According to r2SCAN meta-GGA, Pt deposited on Ga2AsSb(110) has an interface energy of -1.34 J/m². According to r2SCAN meta-GGA, PtGe2 deposited on ZnO(000-1) has an interface energy of 1.05 J/m². According to r2SCAN meta-GGA, Y5Si3 deposited on Si(001), with Cl segregation has an interface energy of -0.43 J/m². At the r2SCAN meta-GGA level, LaPd5 deposited on GaAs(001) shows an interface energy of -0.08 J/m². At the r2SCAN meta-GGA level, Nb3Pt deposited on 4H-SiC(000-1) shows an interface energy of 1.58 J/m². At the r2SCAN meta-GGA level, MoP on H-terminated diamond(111) shows an interface energy of 0.62 J/m². At the r2SCAN meta-GGA level, TiSi deposited on Si(001), with Zr segregation shows an interface energy of 1.18 J/m². According to r2SCAN meta-GGA, YCo3 on β-Ga2O3(-201) has an interface energy of -3.84 J/m². At the r2SCAN meta-GGA level, Ag deposited on c-BN(110) shows an interface energy of 3.78 J/m². At the r2SCAN meta-GGA level, GdSi on BeTe(110) shows an interface energy of -0.71 J/m². At the r2SCAN meta-GGA level, Sc5Si3 deposited on Si(111), with As segregation shows an interface energy of 0.27 J/m². According to r2SCAN meta-GGA, Y deposited on ZnSe(001) has an interface energy of -3.67 J/m². According to r2SCAN meta-GGA, Mg2Cu deposited on GaAs(110) has an interface energy of 0.34 J/m². At the r2SCAN meta-GGA level, Nb5Si3 deposited on InGaP2(001) shows an interface energy of 0.62 J/m². At the r2SCAN meta-GGA level, ScPt3 deposited on Ga2AsP(001) shows an interface energy of 0.38 J/m². According to r2SCAN meta-GGA, NiSi2 deposited on N-terminated diamond(001) has an interface energy of 2.88 J/m². According to r2SCAN meta-GGA, Zn deposited on InGaP2(110) has an interface energy of 0.55 J/m². At the r2SCAN meta-GGA level, MoNi4 deposited on BAs(001) shows an interface energy of 0.87 J/m². According to r2SCAN meta-GGA, Mo3Si on O-terminated diamond(110) has an interface energy of -2.16 J/m². According to r2SCAN meta-GGA, OsO2 deposited on GaP(110) has an interface energy of -2.10 J/m². According to r2SCAN meta-GGA, Au deposited on BAs(001) has an interface energy of 0.65 J/m². According to r2SCAN meta-GGA, PdCu3 on InP(110) has an interface energy of 0.61 J/m². According to r2SCAN meta-GGA, TiAl3 deposited on GaN(0001) has an interface energy of -0.94 J/m². According to r2SCAN meta-GGA, PdSi deposited on Cd2SeTe(001) has an interface energy of 0.48 J/m².